Simulation summary

According to MACE-MPA-0 (machine-learned potential), cobalt nickel silicide (Co2NiSi6) (space group No. 164) (+2.4% biaxial strain in the (11-20) plane, other dimensions held) has an energy relative to the unstrained cell of 18.22 meV/atom and a mean in-plane stress, positive in tension of 8.518 GPa.
At the DFT-r2SCAN level, potassium yttrium tin oxide (KYSn2O6) (space group No. 225) shows a mean electron effective mass of 0.24 m_e.